{"compound": "the reaction Mo(cyclo[CCHCHCHCH])(CH2CHCH2)(CO)2* → Mo(CH2CHCH2)(CO)2* + cyclo[CCHCHCHCH]* on Mo(110)", "method": "harmonic transition-state theory on RPBE//rev-vdW-DF2", "decadic logarithm of the forward rate coefficient in s⁻¹ at 200 °C": 8.8, "decadic logarithm of the forward rate coefficient in s⁻¹ at 300 °C": 9.5, "decadic logarithm of the forward rate coefficient in s⁻¹ at 400 °C": 10.0, "lg(k_rev/s⁻¹) at 300 °C, site-normalised, unit coverages": 9.1}
{"compound": "CHOH* → HCO* + H* on Ni(111)", "method": "harmonic transition-state theory on optB88-vdW//rev-vdW-DF2", "remark": "the same calculation in rev-vdW-DF2 missed its lab check on barriers", "decadic logarithm of the forward rate coefficient in s⁻¹ at 200 °C": 7.5, "decadic logarithm of the forward rate coefficient in s⁻¹ at 300 °C": 8.5, "decadic logarithm of the forward rate coefficient in s⁻¹ at 400 °C": 9.3, "lg(k_rev/s⁻¹) at 300 °C, site-normalised, unit coverages": 3.3}
{"compound": "elementary step CCHCHCHC* + * → CHCHCHC* + C* on Rh(111)", "method": "harmonic transition-state theory on rev-vdW-DF2", "remark": "this method missed its lab check on barriers", "decadic logarithm of the forward rate coefficient in s⁻¹ at 200 °C": -4.7, "decadic logarithm of the forward rate coefficient in s⁻¹ at 300 °C": -1.6, "decadic logarithm of the forward rate coefficient in s⁻¹ at 400 °C": 0.5, "lg(k_rev/s⁻¹) at 300 °C, site-normalised, unit coverages": 3.0}
{"compound": "RuH2(PF3)2* → RuH(PF3)2* + H* on Ru(0001)", "method": "harmonic transition-state theory on r2SCAN+rVV10//rev-vdW-DF2", "remark": "the same calculation in rev-vdW-DF2 missed its lab check on barriers; a ligand is bound by another atom than usual", "decadic logarithm of the forward rate coefficient in s⁻¹ at 200 °C": 11.9, "decadic logarithm of the forward rate coefficient in s⁻¹ at 300 °C": 12.1, "decadic logarithm of the forward rate coefficient in s⁻¹ at 400 °C": 12.3}